Q: What does r²SCAN give for Ag and Ba on each other's sites in Ba2YAg5S6 in C2/m (charge: 0) (remark: ends as another defect, in which an exchanged atom lies far from the site that it was given)?
A: The energy to exchange two nearby atoms is 1.55 eV.